| compound | symmetry | case | theory | remark | result |
|---|---|---|---|---|---|
| Pb2Sn4CdHgTe8 | Fmmm | - | DFT-LDA | doubtful: it includes the strain energy of another functional's geometry | ΔE_f -0.27 eV per atom |
| ordered Hf0.25Zr0.75N | P4/mmm | (110) surface plane, film thickness 9.1 Å | GGA-PBEsol | - | surface energy σ 1.67 J/m2 |
| BaNb7O9 | P4/mmm | - | HSE | - | near-Fermi-level density of states (DOS, window half-width ≈ 0.4 eV) 0.153 states/eV per atom |
| Cd2SiO4 | Fddd | (001) surface plane, film thickness 5.9 Å | r²SCAN+D3(BJ)-ATM | - | E_vac − E_CBM 5.09 eV |
| Fe2Ir3Zn | P4/mmm | (101) surface, 10.4 Å film | DFT-LDA | doubtful: it includes the strain energy of another functional's geometry | surface energy σ 3.29 J/m2 |
| Ba2IrCu | R3m | - | DFT-LDA | - | computed band gap E_g 0.00 eV |
| Co3Al | Fm-3m | point defect Cu_{Co} (next to 4 Al and 4 Co), sublattice concentration 1/24 | SOGGA | - | near-Fermi-level density of states (DOS, window half-width ≈ 0.4 eV) 1.200 states/eV per atom; spin polarization ratio near the Fermi energy -65.73 %; total magnetization of the cell 31.53 μB; largest local spin magnetic moment μ_spin 1.702 μB |
| In4Al4S7I | P1 | middle pair | GGA-PBEsol | doubtful: the reference from which the result counts may be unsound | pair binding energy (negative = bound) 0.725 eV |